monoclinic BaN6 (barium azide) in P21/m, (010) surface, d_slab = 4.3 Å | HSE06 hybrid DFT | average nearest-neighbor distance 1.386 Å | z_max − z_min of the slab's atomic positions 3.149 Å | smallest interatomic separation 1.157 Å
InAl5 in P4/mmm, (110) surface, 10.4 Å film | r2SCAN meta-GGA | average nearest-neighbor distance 2.847 Å | z_max − z_min of the slab's atomic positions 9.703 Å | smallest interatomic separation 2.797 Å
hexagonal LaInAl(11-20) slab in P-6m2, d_slab = 9.5 Å | DFT (PBEsol) | average nearest-neighbor distance 2.958 Å | z_max − z_min of the slab's atomic positions 7.539 Å | smallest interatomic separation 2.747 Å
trigonal SnTe2 (tin ditelluride) in P-3m1, (0001) surface, d_slab = 11.3 Å | DFT (PBEsol) | average nearest-neighbor distance 2.987 Å | z_max − z_min of the slab's atomic positions 8.883 Å | smallest interatomic separation 2.966 Å
tetragonal Sc3HfCu2(110) slab in P4mm, d_slab = 9.0 Å | DFT (PBEsol) | average nearest-neighbor distance 2.637 Å | z_max − z_min of the slab's atomic positions 6.769 Å | smallest interatomic separation 2.590 Å
tetragonal Ti4Fe(100) slab in I4/m, d_slab = 14.1 Å | r2SCAN meta-GGA | average nearest-neighbor distance 2.496 Å | z_max − z_min of the slab's atomic positions 13.17 Å | smallest interatomic separation 2.391 Å
tetragonal HfZrBi(110) slab in I4mm, d_slab = 5.3 Å | r2SCAN meta-GGA | average nearest-neighbor distance 2.842 Å | z_max − z_min of the slab's atomic positions 3.904 Å | smallest interatomic separation 2.701 Å
tetragonal Sc5Co4Cu(110) slab in P4/mmm, d_slab = 8.7 Å | r2SCAN meta-GGA | average nearest-neighbor distance 2.598 Å | z_max − z_min of the slab's atomic positions 6.678 Å | smallest interatomic separation 2.481 Å
tetragonal WGe2 (tungsten digermanide) in I4/mmm, (101) surface, d_slab = 9.2 Å | r2SCAN meta-GGA | average nearest-neighbor distance 2.637 Å | z_max − z_min of the slab's atomic positions 8.166 Å | smallest interatomic separation 2.612 Å
trigonal Ca2Ni3CuSi2(11-20) slab in P3m1, d_slab = 9.9 Å | r2SCAN meta-GGA | average nearest-neighbor distance 2.424 Å | z_max − z_min of the slab's atomic positions 8.365 Å | smallest interatomic separation 2.236 Å
AgCuIn2Te4 in I-42m, (100) surface, 6.3 Å film | HSE06 hybrid DFT | average nearest-neighbor distance 2.606 Å | z_max − z_min of the slab's atomic positions 7.045 Å | smallest interatomic separation 2.553 Å
CaLaYAg in P4mm, (110) surface, 10.2 Å film | r2SCAN meta-GGA | average nearest-neighbor distance 3.081 Å | z_max − z_min of the slab's atomic positions 7.862 Å | smallest interatomic separation 2.948 Å
Mg2Sc2Zr, (001) film, about 11 Å thick (on the ordered crystal's own axes), with Li for the outermost Mg | DFT (PBEsol) | average nearest-neighbor distance 3.154 Å | vertical distance between the top and bottom atoms 8.998 Å | nearest-neighbor distance between a substituted site and the rest of the film 3.288 Å
Fe6CoPt2Ni in P4mm, (110) surface, 3.8 Å film | r2SCAN meta-GGA | average nearest-neighbor distance 2.447 Å | z_max − z_min of the slab's atomic positions 2.263 Å | smallest interatomic separation 2.379 Å
orthorhombic Au6Ag5Ge(001) slab in Immm, d_slab = 18.3 Å | r2SCAN meta-GGA | average nearest-neighbor distance 2.850 Å | z_max − z_min of the slab's atomic positions 16.72 Å | smallest interatomic separation 2.693 Å
triclinic Mn5Os in P1 | r2SCAN meta-GGA (remark: doubtful) | average nearest-neighbor distance 2.420 Å